Simulation summary

When a neutral H interstitial in NbWMo14 in P4/mmm (32-atom cell, from the pure elements) is calculated with rev-vdW-DF2 (remark: doubtful: it includes the strain energy of another functional's geometry), the energy of formation is 0.6 eV.
When a neutral P-on-In antisite (site 2 of 4) in ordered In<sub>0.8</sub>Al<sub>0.2</sub>P<sub>0.2</sub>Sb<sub>0.8</sub> in R3m (30-atom cell, from the pure elements) is calculated with PBEsol, the energy of formation is 2.1 eV.
When a neutral Pd-on-Sb antisite (site 2 of 2) in Pd12InSb3 in P4/mmm (32-atom cell, from the pure elements) is calculated with r2SCAN, the energy of formation is 0.7 eV.
When a neutral In vacancy defect (next to 3 Ca, 6 In and 3 Pd) in CaPdIn<sub>4</sub> in P2<sub>1</sub>/m (24-atom cell, from the pure elements) is calculated with r2SCAN+SOC (remark: doubtful: it includes the strain energy of another functional's geometry), the energy of formation is 1.6 eV.
We ran HSE06 on a neutral N vacancy defect (next to 1 Ga and 3 In) in In<sub>4</sub>GaAlN<sub>6</sub> in P3 (36-atom cell, from the pure elements) (remark: doubtful: it includes the strain energy of another functional's geometry) and found that its energy of formation is 1.9 eV.
When a neutral Se-on-S antisite (next to 6 Cd) in Cd<sub>7</sub>SnS<sub>2</sub>Se<sub>6</sub> in P1 (32-atom cell, from the pure elements) is calculated with vdW-DF2 (remark: doubtful: it includes the strain energy of another functional's geometry), the energy of formation is 0.6 eV.
When a neutral Sc-on-Ag antisite in ScPtAg in P4/nmm (24-atom cell, from the pure elements) is calculated with SCAN+rVV10 (remark: doubtful: it includes the strain energy of another functional's geometry), the energy of formation is 0.1 eV.
When a neutral Al vacancy defect (site 2 of 3) in ordered Ga<sub>0.25</sub>Al<sub>0.75</sub>N in P-1 (32-atom cell, from the pure elements) is calculated with SCAN (remark: doubtful: it includes the strain energy of another functional's geometry), the energy of formation is 7.9 eV.